First-principles data

the gas-phase reaction Mg(OMe)2 → MgH(OMe) + HCHO
functional: ωB97M-V//PBE0-D3(BJ)
remark: not checked against measurements
reaction enthalpy at 298 K: 186.4 kJ/mol
Gibbs energy of reaction at 298 K and 1 bar: 145 kJ/mol
Gibbs energy of reaction at 500 K and 1 bar: 113 kJ/mol
Gibbs energy of reaction at 700 K and 1 bar: 80 kJ/mol

gas-phase reaction NiCl2 → NiCl + Cl
functional: ωB97M(2)//PBE0-D3(BJ)
reaction enthalpy at 298 K: 349.2 kJ/mol

the gas-phase reaction RuO4 + Si(OH)(OSiH3)3 → RuO3(OSi(OSiH3)3)(OH), second reactant: a molecular model of a lone silanol; surface modeled: silica
functional: ωB97M-V//ωB97X-D3(BJ)
remark: not checked against measurements; a species has a lower, rearranged form
reaction enthalpy at 298 K: 95.5 kJ/mol
Gibbs energy of reaction at 100 °C and 1 bar: 165.6 kJ/mol
Gibbs energy of reaction at 200 °C and 1 bar: 184.7 kJ/mol
Gibbs energy of reaction at 300 °C and 1 bar: 203.7 kJ/mol
Gibbs energy of reaction at 400 °C and 1 bar: 222.5 kJ/mol

gas-phase reaction InEt3 + NH3 → InEt2(NH2) + C2H6
functional: ωB97M-V//PBE0-D3(BJ)
remark: not checked against measurements
reaction enthalpy at 298 K: -54.7 kJ/mol
Gibbs energy of reaction at 298 K and 1 bar: -53 kJ/mol
Gibbs energy of reaction at 500 K and 1 bar: -54 kJ/mol
Gibbs energy of reaction at 700 K and 1 bar: -55 kJ/mol

gas-phase reaction CF2CCHC(CF2)OH → CF2CCCCF2 + H2O
functional: CCSD(T)//PBE0-D3(BJ)
remark: not checked against measurements
reaction enthalpy at 298 K: 126.3 kJ/mol

gas-phase reaction MoF4 + H2 → MoHF3 + HF
functional: ωB97M(2)//PBE0-D3(BJ)
remark: not checked against measurements
reaction enthalpy at 298 K: 68.5 kJ/mol

gas-phase reaction Hf(MeCp)2(CH3)2 + B(OH)(OSiH3)2 → Hf(OB(OSiH3)2)(MeCp)2(CH3) + CH4, second reactant: a molecular model of boron's hydroxyl; surface modeled: silica
functional: ωB97M-V//ωB97X-D3(BJ)
remark: not checked against measurements
reaction enthalpy at 298 K: -195.7 kJ/mol
Gibbs energy of reaction at 100 °C and 1 bar: -176.5 kJ/mol
Gibbs energy of reaction at 200 °C and 1 bar: -170.1 kJ/mol
Gibbs energy of reaction at 300 °C and 1 bar: -163.4 kJ/mol
Gibbs energy of reaction at 400 °C and 1 bar: -156.3 kJ/mol

gas-phase reaction Y(OMe)3 + H2O → Y(OH)(OMe)2 + MeOH
functional: PBE0-D3(BJ)
remark: not checked against measurements
reaction enthalpy at 298 K: 6.6 kJ/mol
reaction entropy at 298 K and 1 bar: 5 J/(mol K)